First-principles data

IrRhCoAl3 (P4mm), (110) surface plane, 8.3 Å thick film by r2SCAN meta-GGA -> total magnetic moment per atom 0.1 μ_B/atom